Simulation summary

According to r2SCAN and HSE06, trigonal Ba$_6$Y$_2$PtRu$_3$O$_{18}$ (space group P3m1, No. 156) has a single-crystal elastic constant C11 of 207 GPa, a single-crystal elastic constant C12 of 77.9 GPa, a single-crystal elastic constant C13 of 86.5 GPa, a single-crystal elastic constant C33 of 215 GPa, a single-crystal elastic constant C44 of 12.4 GPa and a single-crystal elastic constant C14 of -1.9 GPa.
According to r2SCAN and HSE06, orthorhombic La$_2$MnO$_2$Se$_2$ (space group Cmc2$_1$, No. 36) has a single-crystal elastic constant C44 of 37.5 GPa, a single-crystal elastic constant C55 of 32.6 GPa and a single-crystal elastic constant C66 of 38.3 GPa.